First-principles data

Cd3PI3 (Pm) was studied in GGA-PBEsol (remark: without LO-TO splitting), where its highest zone-center phonon frequency equals 343 cm-1.

Ba₃SiO (Imma, #74) was studied in r2SCAN+rVV10, where its formation energy equals -1.44 eV/atom.